When a sheet of 1T-NbTe2 (space group P-3m1) (4 layers) is calculated with MVS, the work function Φ is 4.90 eV.

When Sb replacing P (next to 3 Mo and 3 Ta) in tantalum niobium molybdenum phosphide (TaNbMo<sub>4</sub>P<sub>6</sub>) (space group P-6m2) (1/18 substitution) is calculated with r²SCAN+SOC, the D(E) averaged from about 0.4 eV below to about 0.4 eV above E<sub>F</sub> is 0.439 states/eV per atom.

We ran PBEsol on Zn replacing Ga in Sc<sub>2</sub>RhGa<sub>3</sub> intermetallic (space group P6<sub>3</sub>/mmc) (1/18 substitution) (remark: doubtful: the average over energy may be far from the value at the Fermi level itself, and can even change the other way) and found that its D(E) averaged from about 0.4 eV below to about 0.4 eV above E<sub>F</sub> is 0.599 states/eV per atom.

We ran r2SCAN on B2 TiCo (space group Pm-3m) and found that its D(E) averaged from about 0.4 eV below to about 0.4 eV above E<sub>F</sub> is 0.635 states/eV per atom, its spin polarization around the Fermi energy is 64.27 % and its largest local spin magnetic moment μ<sub>spin</sub> is 1.391 μ_B.

When Sn substituting for Pt in A15 V3Pt (space group Pm-3n) (1 in 8) is calculated with HSE12s, the D(E) averaged from about 0.4 eV below to about 0.4 eV above E<sub>F</sub> is 0.657 states/eV per atom.

We ran r2SCAN on a neutral Pt vacancy (site 2 of 2) in Pt6PdNi8 (space group C2/m) (30-atom cell, from the pure elements) and found that its defect formation enthalpy ΔH<sub>f</sub> is 1.40 eV.

When Co5B2P (space group Fmmm) is calculated with r2SCAN, the net magnetic moment of the simulation cell (spin only) is 23.26 μ_B and the largest local spin magnetic moment μ<sub>spin</sub> is 1.328 μ_B.

We ran PET-OMAD-S (machine-learned potential) on Pd<sub>4</sub>Au<sub>3</sub>Sn intermetallic (space group I4/mmm) and found that its C<sub>44</sub> is 74.99 GPa, its Poisson's ratio from the Hill-averaged bulk and shear moduli is 0.378, its longitudinal acoustic velocity (polycrystalline average) is 3.921 km s⁻¹, its transverse elastic wave velocity in the polycrystal is 1.739 km s⁻¹ and its Θ<sub>D</sub> (elastic) is 231.8 K.

We ran r²SCAN+SOC on rock salt indium monoarsenide (110) (film thickness 12.0 Å) and found that its work function Φ is 4.80 eV. In experiments on InAs (F-43m), the work function is 4.9 eV (single crystal, (110) face, cleaved facet).

We ran PBEsol on a neutral vacancy on the Cr sublattice in CrRh<sub>2</sub>Sn intermetallic (space group I4/mmm) (periodic cell with 32 atoms) (remark: doubtful: the average over energy may be far from the value at the Fermi level itself, and can even change the other way) and found that its D(E) averaged from about 0.4 eV below to about 0.4 eV above E<sub>F</sub> is 0.693 states/eV per atom.

We ran PET-OMat-S (machine-learned potential) on the (100) surface of CaMgAg5 (space group I-4m2) (7.1 Å film) and found that its specific surface energy is 0.84 J/m2.

When a neutral vacancy on the Al sublattice (site 1 of 3) in CoPtNi<sub>3</sub>Al<sub>3</sub> intermetallic (space group P4mm) (32-atom supercell, referenced to the pure elements) is calculated with optB88-vdW (remark: doubtful: it includes the strain energy of another functional's geometry), the defect formation enthalpy ΔH<sub>f</sub> is 1.91 eV.

When KV<sub>2</sub>Br<sub>5</sub>Cl (space group Cm) is calculated with r2SCAN, the magnetic moment is 0.56 μ_B/atom.

We ran HSE06 on copper germanium sulphide (010) (space group Cmc2<sub>1</sub>) (film thickness 9.6 Å) and found that its ionization potential is 5.72 eV.

When a sheet of NdBr3 (space group Cmcm) (1 layer) is calculated with LDA, the magnetic moment is 0.75 μ_B/atom.

We ran HSE06 on a neutral interstitial B atom in zirconium carbide (Zr<sub>6</sub>C<sub>5</sub>) (space group C2/m) (C-rich environment, 33 atoms per supercell) (remark: doubtful: it includes the strain energy of another functional's geometry) and found that its defect formation enthalpy ΔH<sub>f</sub> is 0.10 eV.

When BaSrSbCl (space group R3m) is calculated with HSE06, the C<sub>33</sub> is 24.62 GPa, the C<sub>44</sub> is 8.71 GPa, the Poisson's ratio from the Hill-averaged bulk and shear moduli is 0.365, the longitudinal acoustic velocity (polycrystalline average) is 2.695 km s⁻¹, the transverse elastic wave velocity in the polycrystal is 1.244 km s⁻¹ and the Θ<sub>D</sub> (elastic) is 124.1 K.

We ran HISS on a (110) surface slab of Mg<sub>3</sub>Ir<sub>2</sub>Ag intermetallic (thickness: approx. 11 Å, indexing: ordered cell) and found that its work function Φ is 4.34 eV.

We ran rev-vdW-DF2 on a nanosheet of Mo<sub>2</sub>SeS<sub>3</sub> (space group Pm) (1L nanosheet) (remark: doubtful) and found that its electron affinity χ is 4.50 eV.

We ran BEEF-vdW on Cr replacing vanadium in A15 V<sub>3</sub>Ge (1/24 substitution) and found that its D(E) averaged from about 0.4 eV below to about 0.4 eV above E<sub>F</sub> is 1.271 states/eV per atom.

When strontium copper silicide (SrCu<sub>3</sub>Si<sub>2</sub>) (space group P6<sub>3</sub>/mmc) is calculated with r²SCAN+D3(BJ), the enthalpy of formation is -0.24 eV/atom.

When Cd<sub>2</sub>SeTe (space group P3m1) is calculated with LMBJ, the calculated maximum bandgap in the neighbourhood of the Fermi energy is 1.403 eV and the calculated occupied-unoccupied gap is 1.403 eV.

We ran HSE06 on Pt replacing Cu in MgNi<sub>2</sub>Cu<sub>3</sub> intermetallic (space group C2/m) (1/18 substitution) and found that its ΔE<sub>sub</sub> is -1.12 eV.

We ran AM05 on Li replacing Mg (site 1 of 3) in magnesium cadmium zinc sulfide (Mg<sub>3</sub>CdZn<sub>4</sub>S<sub>8</sub>) (space group P3m1) (1/9 substitution) (remark: doubtful: it includes the strain energy of another functional's geometry) and found that its ΔE<sub>sub</sub> is 1.98 eV.